formula  system  functional  remark  result
Cl-covered Si(100)-p(2×1) with all dimers doubly occupied (one Cl per dimer Si)  O atom (in C3H6O2; bonded to H and C) of reacted EtCOOH (inserted into a surface Si-Si bond), θ = 0.85 nm⁻²  HSE06 ΔSCF on r2SCAN+rVV10 geometries  other products may be lower  BE(O 1s) relative to E_vac of the surface prior to adsorption (single-line experimental calibration) 538.30 eV
clean AlN(10-10) surface  etch step CH3F(g) → CH3 (on 1 N) + F (on 1 Al) (CH3F breaking its C-F bond), 0.93 nm² slab model  transition-state theory on r2SCAN+rVV10  not checked against measurements  log₁₀ of the barrier-crossing rate (s⁻¹ per free site) from the gas phase at 250 °C and 1 Torr 3.3; log₁₀ of the barrier-crossing rate (s⁻¹ per free site) from the gas phase at 600 °C and 1 Torr 3.3; log10 of the elementary-step rate constant in s⁻¹ from the adsorbed state at T = 25 °C -1.7; log10 of the elementary-step rate constant in s⁻¹ from the adsorbed state at T = 250 °C 4.5; log10 of the elementary-step rate constant in s⁻¹ from the adsorbed state at T = 600 °C 7.8